Calculated properties

crystal; symmetry; case; method; result
PbZnSe2; R-3m, no. 166; -; RPBE; theoretical band gap 0.00 eV
ScGa3Al2N6; P3m1, no. 156; P = 2 GPa; PET-OMat-S (machine-learned potential); volume 11.7 Å³/atom
germanium carbide (GeC); -; two-dimensional structure; revPBE+D3(BJ); ionization energy 4.73 eV
YScAl2P4; R-3m, no. 166; -; PBEsol; density of states within about 0.4 eV of the Fermi level 0.238 states/eV per atom